When the second transition state in the aqueous cleavage of the Si-Si bond of SiH(OH)-Si on an edge of a ten-atom cage cut from silicon and capped with H, as on a (100) face (a cluster model of silicon) by acid hydrolysis with H3O⁺ (3 further explicit waters, etchant at 1 mol/L, direct path with no adduct; at this point: 2 H transfers) is calculated with ωB97M-V/SMD//B3LYP-D4, the intrinsic atomic orbital charge on the central Si is 1.24 e and the intrinsic atomic orbital charge on the leaving Si is -0.28 e.